DFT results

compound & space group & functional & remark & energy of mixing ΔE_mix (reference states: Sr2As2O2Te3 and Sr2As2O2Se3, both in space group C2/m) [meV per atom] \\
\hline
Sr2As2O2Te2Se & C2/m & r2SCAN+D3(BJ) & doubtful: it includes the strain energy of another functional's geometry & -8.124 \\